DFT results

At the ωB97X-D3(BJ) level, gaseous Ru(PhEt)(dmbd) (name: (2,3-dimethylbutadiene)(ethylbenzene)ruthenium) shows a zero-point energy of 8.315 eV.

According to ωB97X-D3(BJ), gaseous Hf(OEt)2⁻ (doublet, anion of: diethoxohafnium) has a center-to-ligand Hf-O separation of 1.982 Å and an oxygen–hafnium–oxygen angle of 176 degrees.

According to rev-vdW-DF2//r2SCAN+rVV10, the reaction Ru(PhEt)(Et-chd) → Ru(PhEt)* + Et-chd* (Ru(PhEt)(Et-chd) = (1-ethyl-1,4-cyclohexadiene)(ethylbenzene)ruthenium) at a full inhibitor layer of butanal (bound by butanal → C4H7O* + ½ H2; 5.6 per nm²) on TiN (100), bare (A = 1.78 nm² per cell) (remark: not checked against measurements; from a constrained structure, not a true saddle; its electronic state is in doubt) has an apparent activation energy relative to the separated reactants of 5.40 eV, a barrier height measured from the adsorbed state of 5.95 eV and an inhibitor-induced shift in transition-state energy (inhibited minus uninhibited surface, each at its best site) of 5.01 eV.

At the r2SCAN+rVV10 level, hydroxylated bixbyite In$_{2}$O$_{3}$(111), with 3.4 bridging OH per nm², after replacing 3.4 OH per nm² by Br (surface area of 1.78 nm² per cell) (remark: from a provisional projection) shows a mean Br-In ICOHP for added Br bonded to 2 In of -2.87 eV and a ⟨ICOBI⟩(Br–In), added Br, CN_In = 2 of 0.43.

At the RPBE level, a 6-atom Au cluster on Ru(0001), with a full layer of H in fcc hollows (best structure from the search, no reaction with the substrate) (remark: the same calculation in r2SCAN+rVV10 missed its lab check; a larger cell may hold a lower, longer shape; rests on an intact structure that is metastable against reacting with the surface) shows an energy gain per atom on clustering of isolated adatoms (positive if clustering is favourable) of 0.50 eV, a reaction energy for cluster(N) → cluster(N−1) + isolated adatom, all adsorbed of 0.42 eV, a formation energy per atom relative to the bulk metal of 0.68 eV, an E$_{b}$ = (E$_{slab}$ + n E$_{atom}$ − E$_{cluster}$/slab)/n of 1.78 eV, an E_4 + E_2 − E$_{N}$ (adsorbed clusters, N the total number of atoms) of 0.10 eV and an E_3 + E_3 − E$_{N}$ (adsorbed clusters, N the total number of atoms) of -0.32 eV.

According to RPBE//rev-vdW-DF2, surface-bound NH on the mixed Co/Si-terminated (110) plane of CoSi$_{2}$ (in-plane cell area 1.21 nm²) (remark: not checked against measurements; the surface itself rearranges; a structure isn't fully relaxed; may be far too high, as forms that rebuild the surface were set aside) has a mean formation energy per adsorbate at 14.8 per nm², against NH$_{3}$(g) and H$_{2}$(g) of 0.39 eV.

According to r2SCAN, an In atom (bonded to 5 O; to 6 O without the defect; 2.66 Å from the defect) at an O vacancy (charge 0; the missing O was bonded to 3 In and 1 Zn; nearest metals In at 1.7 Å, In at 1.8 Å, In at 2.7 Å, Zn at 2.7 Å and In at 3.6 Å) in a-In–Ga–Zn–O with cation ratio In:Ga:Zn = 5:1:3 (remark: not checked against measurements; a learned potential made the glass; with the core hole its sign may differ) has an initial-state In 1s core-level shift (CLS) from the mean In binding energy in the defect-free film of -0.19 eV and a defect-induced initial-state shift in the In 1s binding energy of the same atom of 0.21 eV.

According to r2SCAN, an O atom (bonded to 1 In and 2 Ga; to 1 In, 2 Ga and 1 Zn without the defect; 3.49 Å from the defect) at an O vacancy (charge +2; the missing O was bonded to 1 Ga and 3 Zn; nearest metals Ga at 2.1 Å, Zn at 2.4 Å, Zn at 2.4 Å, Zn at 2.6 Å and Zn at 2.9 Å) in a-In–Ga–Zn–O with cation ratio In:Ga:Zn = 1:3:6 (remark: not checked against measurements; a learned potential made the glass; includes a lasting rearrangement of the glass; without the cell's charged background, about 0.2 eV higher per unit of positive charge; with the core hole its sign may differ) has an initial-state O 1s core-level shift (CLS) from the mean O binding energy in the defect-free film of -0.64 eV and a defect-induced initial-state shift in the O 1s binding energy of the same atom of -0.57 eV.

According to r2SCAN+rVV10, the reaction P=O + H2O → P(OH)-OH of one molecule with one P=O bond in borophosphosilicate glass with a 3:2:14 molar ratio of boron to phosphorus to silicon (model composition Si$_{28}$B$_{6}$P$_{4}$O$_{75}$) (mean from a sample of 3 typical bonds) (remark: barely checked against measurements; the glass is a bond-switching model; probably about 0.2 eV too low, to judge by coupled cluster on molecules; at some sites it includes the molecule's move from another atom, where it may react more easily) has an E$_{act}$ with respect to the molecule's most favorable state next to the bond of 1.57 eV.

According to optB88-vdW//rev-vdW-DF2, Ni(CH3N(CH2)CH2CH2N(CH3)CH3) adsorbed on Al/Ni-terminated NiAl(110) (remark: the same calculation in rev-vdW-DF2 missed its lab check) has a formation energy ΔE$_{f}$ with respect to solid nickel and gaseous CH$_{4}$, NH$_{3}$ and H$_{2}$ of 5.25 eV.

At the DD-r2SCAN level, B at an interstitial site in monoclinic HfO$_{2}$ (total spin moment of 1 μB in the +2 charge state and 0 μB in the +1 charge state, with a metastable structure in the +1 charge state) (remark: one charge is never the lowest (negative U); the host also self-traps holes; such values missed their lab check) shows a PL band width W(0 K) for hole capture by the +1 state of 0.61 eV.

At the ωB97X-D3(BJ) level, the gas-phase insertion Pt(MeCp)(CH3)3 + SiH2 → Pt(SiH2CH3)(MeCp)(CH3)2 shows a reaction entropy ΔS$_{r}$ (298 K, 1 bar) of -175.6 J/(mol K) and a ΔZPE of reaction of 17.9 kJ mol⁻¹.

At the r2SCAN with semicore states level, an O atom (bonded to 3 In and 1 Ga at 1.85 to 2.36 Å) in a-In–Ga–Zn–O with cation ratio In:Ga:Zn = 2:1:1 (quenched sample no. 3, free of defects) (remark: such values missed their lab check; a learned potential made the glass) shows a ¹⁷O quadrupole coupling C_Q (eQV_zz/h) of -2.51 MHz.

According to r2SCAN, a Ga atom (bonded to 4 O at 1.80 to 1.89 Å) in a-In–Ga–Zn–O with cation ratio In:Ga:Zn = 4:1:1 (quenched sample no. 1, free of defects) (remark: such values missed their lab check; a learned potential made the glass) has a NQCC C_Q for Ga-71 of 20.1 MHz and a η (EFG) of 0.68.

At the r2SCAN on r2SCAN+rVV10 geometries level, 2H-phase WS$_{2}$ (P63/mmc) with 4.17% Nb-for-W substitution (dopant concentration 7.7×10²⁰ cm⁻³) (bulk layered phase, periodic dopants (q = 0), cell fixed to the undoped r2SCAN+rVV10 lattice) (remark: not checked against measurements) shows a spin-orbit correction to the Fermi level's depth below the valence band maximum of the undoped host with rigid bands at the same hole density of -0.001 eV.

At the r2SCAN level, O_i in low-density a-InGaZnO$_{4}$ (ρ = 5.53 g/cm³) (charge -1, with O bonded to Zn at 1.92 Å, Ga at 2.03 Å, In at 2.62 Å) (remark: a learned potential made the glass) shows a q$_{Bader}$ of that O of -0.83 e.

At the r2SCAN+rVV10//rev-vdW-DF2 level, the reaction MoOCl4* → MoCl4* + O* on Si-terminated Mo3Si(110) (remark: the same calculation in rev-vdW-DF2 missed its lab check) shows an activation barrier relative to the adsorbed reactant of 0.45 eV and an E$_{TS}$ relative to the gas-phase reactant of -3.22 eV.

At the r2SCAN + a Boltzmann size-effect model level, cubic InAgLi$_{2}$ in F$\bar{4}$3m, No. 216 ((110) single crystal, transport along [1$\bar{1}$0], fully diffuse surface scattering (p = 0)) (remark: not checked against measurements; its bulk resistivity comes from a calculation that missed its lab check) shows a resistivity at 295 K for a film thickness of 5 nm of 14.9 micro-ohm cm, a resistivity at 295 K for a film thickness of 10 nm of 11.7 micro-ohm cm and a resistivity at 295 K for a film thickness of 20 nm of 9.77 micro-ohm cm.

At the r2SCAN+rVV10//rev-vdW-DF2 level, the conversion of surface-bound cyclo[CH(SiH$_{2}$)CHCHCHCH] to surface-bound cyclo[CH(SiH)CHCHCHCH] and one hydrogen adatom on the scandium/silicon-terminated (010) face of ScSi (cell edges c < a < b) (remark: the same calculation in rev-vdW-DF2 missed its lab check; the program warned about an electronic state) shows an activation barrier relative to the adsorbed reactant of 0.72 eV.

According to transition-state theory with Eckart tunneling on ωB97M-V//ωB97X-D3(BJ), the gas-phase oxidative addition CoCp(CO) + CH3CH2I → Co(C2H5)CpI(CO) (remark: this method missed its lab check on rates; needs a change of spin, so may be far slower; may be far slower at low pressure; backside and radical paths weren't searched) has a log_10 P$_{rxn}$ per collision (triplet PES, T = 100 °C, high-pressure limit) of -13.4, a log_10 P$_{rxn}$ per collision (triplet PES, T = 200 °C, high-pressure limit) of -11.7, a log_10 P$_{rxn}$ per collision (triplet PES, T = 300 °C, high-pressure limit) of -10.5 and a log_10 P$_{rxn}$ per collision (triplet PES, T = 400 °C, high-pressure limit) of -9.7.

According to TASK, Ga on In's site with added H near the interface of amorphous HfO2 on amorphous In2O3 (3.1 Å into the amorphous In2O3 from interface 1) (remark: one site in one model; the glass itself may hold the carrier; the same calculation in HSE06 missed its lab check) has a (+3/+1) charge transition level above the a-In$_{2}$O$_{3}$ VBM of 0.51 eV.

At the HSE06 on r2SCAN+rVV10 geometries level, w-GaN:In with In at 33.3% of cation sites (biaxially strained (+1%) (0001) film, single Ga$_{32}$In$_{16}$N$_{48}$ SQS, coherent polarization reversal through the layered hexagonal phase) (remark: not checked against measurements) shows an energy barrier for polarization reversal of 476.1 meV per formula unit.

According to PBEsol with spin-orbit coupling, an SnS-type monolayer of GeSe (at -2% strain along the zigzag axis with the other axis held, relaxed from a polar start) (remark: not checked against measurements) has a valence band maximum relative to the vacuum above (at 0.80 of the way from Γ to X) of -4.066 eV and a conduction band edge at a fraction 0.81 of the path from Γ to Y with respect to the vacuum level above the slab of -3.524 eV.

At the LDA level, a parallel bilayer of CdI2-type ZnCl2 on H-MoTe2 in AbA AbC stacking (bottom-up stacking notation, uppercase anions, strained into a commensurate 1×1 cell) (remark: not checked against measurements) shows an energy with respect to AbA BcA stacking of 46.46 meV per unit cell, an interlayer spacing d (between the facing atomic planes) of 3.873 Å and a dipole potential step (upper vacuum relative to lower vacuum) of 70.8 mV.